Formula	Symmetry	System	Theory	Remark	Result
WTaN2	P3m1, #156	at the lattice parameters of WMoN2	HISS+SOC	-	mean density of states in a window of roughly ±0.2 eV centred on EF 0.500 states/eV per atom; mean Fermi speed 3.262 10⁵ m/s
BaSrPt	I4mm	on the lattice of BaSrCu	r2SCAN meta-GGA	-	mean density of states in a window of roughly ±0.2 eV centred on EF 0.597 states/eV per atom; c-axis unscreened plasma energy 2.438 eV
Ir2Hg5	C2/m, #12	at the lattice parameters of Ir2Ag5	r2SCAN meta-GGA	-	mean density of states in a window of roughly ±0.2 eV centred on EF 0.547 states/eV per atom
Zr3PtAl3Ge2	P-62m, #189	-	HSE06 hybrid DFT	-	mean density of states in a window of roughly ±0.2 eV centred on EF 0.548 states/eV per atom
ZrCo3B	Pm-3m, #221	-	r²SCAN+SOC	doubtful: the average over energy may be far from the value at the Fermi level itself, and can even change the other way	mean density of states in a window of roughly ±0.2 eV centred on EF 0.314 states/eV per atom
NbVN	P4/nmm, #129	-	AM05	-	mean density of states in a window of roughly ±0.2 eV centred on EF 0.463 states/eV per atom
NaMoCl6	R-3, #148	uniaxially strained by +3% along [0001]	r2SCAN meta-GGA	-	mean density of states in a window of roughly ±0.2 eV centred on EF 0.596 states/eV per atom; spin polarization P close to the Fermi level 100 %; max. atomic spin moment ms 0.837 μ_B; strain-induced change in total energy 1.302 meV/atom; σ (uniaxial, tension positive) 0.544 GPa
Sc2CuGa3	P3m1, #156	at the lattice parameters of Sc2AuGa3	SOGGA	-	mean density of states in a window of roughly ±0.2 eV centred on EF 0.301 states/eV per atom
ZrTiNbN3	P3m1, #156	-	HSE12s	-	mean density of states in a window of roughly ±0.2 eV centred on EF 0.318 states/eV per atom
Zr3TiC	Pm-3m, #221	-	HSE06 hybrid DFT	-	mean density of states in a window of roughly ±0.2 eV centred on EF 1.046 states/eV per atom; isotropic shear modulus μ (Hill approximation) 60.82 GPa; polycrystalline Young's modulus (Hill) 159.0 GPa; elastic stiffness c11 220.3 GPa; elastic stiffness c12 96.17 GPa; elastic stiffness c44 59.99 GPa
TaCo2Al	P4/mmm, #123	-	MS2	-	mean density of states in a window of roughly ±0.2 eV centred on EF 0.653 states/eV per atom; mean Fermi speed 4.163 10⁵ m/s
LaGa2	I4_1/amd, #141	-	GGA-PBEsol	-	mean density of states in a window of roughly ±0.2 eV centred on EF 0.786 states/eV per atom; unscreened plasma energy averaged over polarisation directions 3.773 eV; intraband plasma energy for polarisation parallel to the basal plane 3.854 eV; c-axis unscreened plasma energy 3.605 eV; ⟨ρλ⟩ (orientational average) 15.64 10⁻¹⁶ Ω m²; ρλ figure of merit for basal-plane transport 15.24 10⁻¹⁶ Ω m²
LaAg2Al2	I4/mmm, #139	under 1.5 GPa pressure	LAK	-	mean density of states in a window of roughly ±0.2 eV centred on EF 0.540 states/eV per atom
TiMo7	P4/mmm, #123	ε_biax = -3% in the (001) plane	r²SCAN+rVV10	-	mean density of states in a window of roughly ±0.2 eV centred on EF 0.486 states/eV per atom; strain-induced change in total energy 47.76 meV/atom; mean in-plane normal stress in the tension-positive convention -17.22 GPa
Sn3Si2C3	Fmm2	-	BEEF-vdW	-	mean density of states in a window of roughly ±0.2 eV centred on EF 0.499 states/eV per atom
CrB-type tantalum monoboride	-	[100]–[010] shear strain: +4.5%	HSE06 hybrid DFT	-	mean density of states in a window of roughly ±0.2 eV centred on EF 0.181 states/eV per atom; mean Fermi speed 7.404 10⁵ m/s; strain-induced change in total energy 18.09 meV/atom; τ 11.58 GPa